* otherwise adsorbate-free AlAs(110) surface, reaction In(CH3)2* → InCH3* + CH3* (decomposition of an adsorbed fragment; the group's CH3 moves to a surface Al atom that is three or more bonds from its site, and its In atom bonds to a surface As atom that is two bonds from its site) at two bonded surface atoms (Al-CH3 and As-In(CH3)2), cell cross-section 1.36 nm² parallel to the surface: r2SCAN+rVV10 C-Al bond length of the newly formed bond in the product 1.97 angstrom, In-As bond length of the newly formed bond in the product 2.71 angstrom
* amorphous AlOF model, ligand transfer F* + Al(C2H5)3 → C2H5* + AlF(C2H5)2, which hands C2H5 to a top Al atom (originally bonded to 4 F and 2 O), simulation cell with a 1.39 nm² cross-section parallel to the surface: r2SCAN+rVV10 (remark: one site of one small amorphous model; the starting site has a lower form) length of the newly formed C-Al bond in the product 1.94 angstrom